InGaZnO4 (amorphous), O atom (bonded to 1 In, 2 Ga and 1 Zn; 3.67 Å from the defect) at an O vacancy holding two H (charge 0; as two H on metals; the missing O was bonded to 2 Ga and 1 Zn; nearest metals Ga at 1.9 Å, Zn at 2.1 Å, Ga at 2.5 Å, Ga at 3.1 Å and Zn at 3.4 Å); HSE06 on r2SCAN geometries (remark: such values missed their lab check; a learned potential made the glass); NQCC C_Q for ¹⁷O -3.28 MHz